gaseous H2O2, name: hydrogen peroxide / ωB97M-V//ωB97X-D3(BJ) / O 2p character of the excess-electron orbital in the rearranged anion: 98 % / RMS radius of the excess-electron orbital in the rearranged anion: 1.4 Å